Benchmark for Ca3(PO4)2 (P21/c)

Density
- calculated, r²SCAN: 2.53 g/cm³
- expt.: 2.866 g/cm³ (α-TCP, theoretical density from cell)

Young's modulus
- calculated, r²SCAN: 84 GPa
- expt.: 87.1 GPa (α, ceramic, 298 K, sintered at 1500 C, about 88% dense, ultrasonic velocity)

Formation energy
- calculated, r²SCAN: -3.11 eV/atom
- expt.: -4109.9 kJ/mol, or -3.2767 eV/atom (formation enthalpy, α (high whitlockite), 298 K)
- expt.: -4137.6 kJ/mol, or -3.2987 eV/atom (formation enthalpy, α, 298 K)
- expt.: -4126 kJ/mol, or -3.289 eV/atom (formation enthalpy, α, 298 K)